{"formula": "5-atom Co cluster on CH3-covered Si(111) with full coverage of one CH3 on each top-layer Si atom", "case": "most stable three-dimensional or standing geometry", "xc": "r2SCAN+rVV10", "remark": "may include a change of the surface itself; an atom lies within the surface; the lowest form lies wholly beneath the top layer", "minimum distance to surface Si atoms [Å]": 2.23, "total Hirshfeld spin moment of the cluster [Bohr magnetons]": 4.1, "binding energy of the cluster to the surface, relative to the free cluster in the same frozen geometry (positive if bound) [eV]": 13.91}